Computed values

| Crystal | Symmetry | Case | Theory | E_form [eV] |
|---|---|---|---|---|
| Mo3TaCN3 | P3m1 | neutral vacant C site (Va_{C}), 32-atom cell, from the pure elements | MACE-MPA-0 (machine-learned potential) | 1.06 |